Computed values

compound & symmetry & theory & remark & mixing energy relative to BaVN3 and BaTaN3 in the Cmcm structure [meV/atom] \\
\hline
VTaBa2N6 & Amm2 & PET-OMat-S (machine-learned potential) & doubtful: the cell and its end members may not have kept one structure & 9.455 \\